First-principles data

At the DFT (PBEsol) level, Sr2CaBN3 (space group P4/mmm) shows a calculated band gap of 0.8 eV.
At the HSE06 hybrid DFT level, TiSnPtSe6 (space group P312) (at 1.5 GPa) shows a calculated band gap of 0.5 eV.
According to rev-vdW-DF2, MoPt2-type WPt2 has a calculated band gap of 0.0 eV.
At the optB88-vdW level, Mg2HfO4 (space group C2/m) shows a calculated band gap of 4.0 eV.